| Compound | Space group | System | Method | Remark | Formation energy E_f [eV] |
|---|---|---|---|---|---|
| ordered In₀.₃₇₅Ga₀.₆₂₅Se | P3m1 | neutral vacant Se site (site 8 of 8), 64 atoms per supercell, pure elements as reference | r²SCAN+D3(BJ)-ATM | - | 2.3 |
| chromium monosilicide (CrSi) | P4/nmm | neutral Cr on the Si site, supercell of 32 atoms, under chromium-rich conditions | r²SCAN | - | 1.6 |
| ScHf₂Zr₄Ti | P4/mmm | neutral interstitial Ti, 32 atoms per supercell, pure elements as reference | PET-MAD-S 1.6 (machine-learned potential) | - | 1.8 |
| Hf₃Pt₂NiAl₃ | P31m | neutral Pt on the Hf site, 27 atoms per supercell, pure elements as reference | HSE06 | doubtful: it includes the strain energy of another functional's geometry | 1.1 |
| CaMg4Au2 | P42/mnm | neutral Mg-on-Au antisite, 28-atom cell, from the pure elements | r²SCAN | - | 2.2 |
| ytterbium monophosphide (YbP) | Fm3̄m | neutral vacant P site, supercell of 32 atoms, under phosphorus-rich conditions | HSE06 | doubtful: it includes the strain energy of another functional's geometry | 0.1 |
| MgZr₂Ti | P4/mmm | neutral interstitial Ti, 36 atoms per supercell, pure elements as reference | SOGGA | doubtful: it includes the strain energy of another functional's geometry | 1.8 |
| BaGa₃Si | I4mm | neutral Ga on the Si site, 45 atoms per supercell, pure elements as reference | r²SCAN+SOC | doubtful: it includes the strain energy of another functional's geometry | -0.4 |
| Co₂AuAgSn₄ | P2/m | neutral Co on the Sn site (next to 2 Ag, 1 Au, 3 Co and 3 Sn), 32 atoms per supercell, pure elements as reference | r²SCAN+rVV10 | doubtful: it includes the strain energy of another functional's geometry | 1.5 |
| Rb2ThCl2I4 | C2/m | neutral Th vacancy, 36-atom cell, from the pure elements | r²SCAN+rVV10 | doubtful: it includes the strain energy of another functional's geometry | 10.0 |
| Ga₅AlP₆ | Pmm2 | neutral vacant P site (site 3 of 4), 24 atoms per supercell, pure elements as reference | LDA | doubtful: it includes the strain energy of another functional's geometry | 3.6 |
| Cd₂ZnS₂Se | Cm | neutral vacant Se site (site 2 of 2), 24 atoms per supercell, pure elements as reference | PET-OMAD-S+D3(BJ) (machine-learned potential) | - | 2.2 |
| CaCo₃V₄O₁₂ | Im3̄ | neutral Co on the vanadium site, 40 atoms per supercell, pure elements as reference | LDA | doubtful: it includes the strain energy of another functional's geometry | 4.2 |
| Au₆Cu | P4/mmm | neutral vacant Au site (12-fold site), supercell of 28 atoms, under copper-rich conditions | HSE06 | doubtful: it includes the strain energy of another functional's geometry | 0.6 |
| InGa3As4 | Pmm2 | neutral Cu interstitial, 32-atom cell, from the pure elements | HSE06 | doubtful: it includes the strain energy of another functional's geometry | 2.2 |
| YNb2Ru3 | P4/mmm | neutral Nb interstitial, 24-atom cell, from the pure elements | MS-B86bl | doubtful: it includes the strain energy of another functional's geometry | 5.5 |